Calculated properties

| compound | case | method | remark | adsorption energy (negative if bound) [eV] |
|---|---|---|---|---|
| HNEt2 adsorbed on α-cristobalite SiO2(101) with 2.4 OSiMe3 and 2.4 OH per nm² | adsorbed as the whole molecule, 0.61 per square nanometre | r2SCAN+rVV10 | not checked against measurements; distant slab atoms move, so it may depend on the cell's size; one of several forms of this termination | -0.83 |